Computed values

a-Ga-Zn-O (cation ratio Ga:Zn = 2:1), Ga atom (bonded to 4 O; 3.25 Å from the defect) at an O vacancy (charge +2; the missing O was bonded to 2 Ga and 1 Zn; nearest metals Zn at 2.2 Å, Ga at 2.7 Å, Ga at 3.3 Å, Ga at 3.5 Å and Zn at 3.5 Å) by DFT (r2SCAN) (remark: not checked against measurements; a learned potential made the glass; without the cell's charged background, about 0.2 eV higher per unit of positive charge; with the core hole its sign may differ) => Ga 1s BE shift (initial state only) vs. mean Ga BE of the defect-free film 0.44 eV, initial-state Ga 1s core-level shift (CLS) from the same atom's binding energy in the pristine structure 0.54 eV
amorphous Ga<sub>2</sub>O<sub>3</sub> (a-Ga<sub>2</sub>O<sub>3</sub>), Ga atom (bonded to 4 O; to 5 O without the defect; 3.56 Å from the defect) at interstitial H (charge -1; as a hydroxyl; nearest metals Ga at 2.4 Å, Ga at 2.4 Å, Ga at 2.9 Å, Ga at 3.3 Å and Ga at 3.4 Å) by DFT (r2SCAN) (remark: not checked against measurements; a learned potential made the glass; metals trap two of the electrons; includes a lasting rearrangement of the glass; without the cell's charged background, about 0.2 eV higher per unit of positive charge; with the core hole its sign may differ) => Ga 1s BE shift (initial state only) vs. mean Ga BE of the defect-free film 0.65 eV, initial-state Ga 1s core-level shift (CLS) from the same atom's binding energy in the pristine structure 0.28 eV
amorphous In-Ga oxide (In:Ga = 1:1), Ga atom (bonded to 4 O; 3.58 Å from the defect) at an O vacancy (charge +2; the missing O was bonded to 2 In and 1 Ga; nearest metals In at 2.1 Å, In at 2.7 Å, Ga at 3.0 Å, Ga at 3.0 Å and Ga at 3.2 Å) by DFT (r2SCAN) (remark: not checked against measurements; a learned potential made the glass; includes a lasting rearrangement of the glass; without the cell's charged background, about 0.2 eV higher per unit of positive charge; with the core hole its sign may differ) => Ga 1s BE shift (initial state only) vs. mean Ga BE of the defect-free film -0.09 eV, initial-state Ga 1s core-level shift (CLS) from the same atom's binding energy in the pristine structure -0.23 eV
amorphous Ga-Zn oxide (Ga:Zn = 1:1), Ga atom (bonded to 4 O; to 5 O without the defect; 2.12 Å from the defect) at an O vacancy (charge +2; the missing O was bonded to 1 Ga and 3 Zn; nearest metals Ga at 2.1 Å, Zn at 2.2 Å, Zn at 2.3 Å, Zn at 2.4 Å and Zn at 3.7 Å) by DFT (r2SCAN) (remark: not checked against measurements; a learned potential made the glass; without the cell's charged background, about 0.2 eV higher per unit of positive charge; with the core hole its sign may differ) => Ga 1s BE shift (initial state only) vs. mean Ga BE of the defect-free film 0.49 eV, initial-state Ga 1s core-level shift (CLS) from the same atom's binding energy in the pristine structure 0.78 eV
a-Ga-Zn-O (cation ratio Ga:Zn = 5:1), Ga atom (bonded to 4 O and 1 H; to 4 O without the defect; 1.81 Å from the defect) at interstitial H (charge -1; as H on metal; nearest metals Ga at 1.7 Å, Ga at 1.8 Å, Ga at 2.8 Å, Ga at 3.0 Å and Ga at 3.6 Å) by DFT (r2SCAN) (remark: not checked against measurements; a learned potential made the glass; usually not the lowest form at this charge; includes a lasting rearrangement of the glass; without the cell's charged background, about 0.2 eV higher per unit of positive charge; with the core hole its sign may differ) => Ga 1s BE shift (initial state only) vs. mean Ga BE of the defect-free film -0.03 eV, initial-state Ga 1s core-level shift (CLS) from the same atom's binding energy in the pristine structure -0.15 eV
a-InGaZnO (In:Ga:Zn = 1:4:1), Ga atom (bonded to 5 O; to 4 O without the defect; 3.80 Å from the defect) at interstitial H (charge -1; as H on metal; nearest metals Zn at 1.8 Å, In at 1.9 Å, Ga at 2.9 Å, Zn at 2.9 Å and In at 3.1 Å) by DFT (r2SCAN) (remark: not checked against measurements; a learned potential made the glass; usually not the lowest form at this charge; without the cell's charged background, about 0.2 eV higher per unit of positive charge; with the core hole its sign may differ) => Ga 1s BE shift (initial state only) vs. mean Ga BE of the defect-free film -0.41 eV, initial-state Ga 1s core-level shift (CLS) from the same atom's binding energy in the pristine structure -0.30 eV
a-InGaZnO (In:Ga:Zn = 1:3:2), Ga atom (bonded to 4 O; 2.99 Å from the defect) at interstitial H (charge -1; as a hydroxyl; nearest metals Ga at 2.4 Å, Zn at 2.5 Å, In at 2.6 Å, Zn at 2.8 Å and Zn at 2.8 Å) by DFT (r2SCAN) (remark: not checked against measurements; a learned potential made the glass; metals trap two of the electrons, and in HSE06 such forms are almost never as stable as charge +1; without the cell's charged background, about 0.2 eV higher per unit of positive charge; with the core hole its sign may differ) => Ga 1s BE shift (initial state only) vs. mean Ga BE of the defect-free film 0.33 eV, initial-state Ga 1s core-level shift (CLS) from the same atom's binding energy in the pristine structure 0.10 eV
a-In-Ga-O (cation ratio In:Ga = 1:5), Ga atom (bonded to 4 O; to 5 O without the defect; 3.34 Å from the defect) at interstitial H (charge -1; as a hydroxyl; nearest metals Ga at 2.3 Å, Ga at 2.6 Å, In at 2.7 Å, Ga at 2.8 Å and Ga at 3.1 Å) by DFT (r2SCAN) (remark: not checked against measurements; a learned potential made the glass; metals trap two of the electrons, and in HSE06 such forms are almost never as stable as charge +1; without the cell's charged background, about 0.2 eV higher per unit of positive charge; with the core hole its sign may differ) => Ga 1s BE shift (initial state only) vs. mean Ga BE of the defect-free film -0.04 eV, initial-state Ga 1s core-level shift (CLS) from the same atom's binding energy in the pristine structure -0.22 eV
amorphous In-Ga-Zn oxide (In:Ga:Zn = 2:3:1), Ga atom (neighbours O at 1.81, 1.84, 1.87 and 1.89 Å; nearest metal Ga at 2.92 Å; 2.33 Å from the defect) at an O vacancy (charge +2; the missing O was bonded to 1 In, 2 Ga and 1 Zn; nearest metals Zn at 2.2 Å, Ga at 2.3 Å, Ga at 2.3 Å, In at 2.5 Å and Ga at 3.3 Å) by DFT (r2SCAN) (remark: not checked against measurements; a learned potential made the glass; includes a lasting rearrangement of the glass; without the cell's charged background, about 0.2 eV higher per unit of positive charge; with the core hole its sign may differ) => Ga 1s BE shift (initial state only) vs. mean Ga BE of the defect-free film 0.74 eV, initial-state Ga 1s core-level shift (CLS) from the same atom's binding energy in the pristine structure 0.50 eV